{"compound": "hole carrier in the rutile phase of SnO₂", "method": "VASP (tuned hybrid, single points)", "energy lowering from the delocalized to the self-trapped state [eV]": 0.270, "polaron hopping barrier [eV]": 0.364, "optical trap depth E_opt [eV]": 1.80}
{"compound": "h⁺ in In₂O₃ (corundum) at +2% and 0% strain", "method": "HSE with exact exchange tuned to Koopmans' condition for each design", "energy lowering from the delocalized to the self-trapped state [eV]": 0.480, "polaron hopping barrier [eV]": 0.155, "optical trap depth E_opt [eV]": 1.71, "energy left behind after the hole's departure [eV]": 0.000}
{"compound": "h⁺ in Al₂O₃ (corundum) at 0% and −2% strain", "method": "Our DFT code (PBEsol with a tuned U)", "energy lowering from the delocalized to the self-trapped state [eV]": 0.565, "polaron hopping barrier [eV]": 0.504, "optical trap depth E_opt [eV]": 2.53}
{"compound": "a hole in corundum Ga2O3 at strains of +3% and −1.2%", "method": "Our DFT code (PBEsol+U)", "energy lowering from the delocalized to the self-trapped state [eV]": 1.19, "polaron hopping barrier [eV]": 0.550, "optical trap depth E_opt [eV]": 3.06}
{"compound": "a hole in rutile GeO2 at strains of +3% and +3%", "method": "VASP (tuned hybrid, single points)", "energy lowering from the delocalized to the self-trapped state [eV]": 0.148, "polaron hopping barrier [eV]": 0.313, "optical trap depth E_opt [eV]": 1.68}